At the HSE06 hybrid DFT level, KTl2TaSe4 (space group I-42m) (on the lattice of RbTl2TaSe4) shows an electron band mass of 0.99 m_e.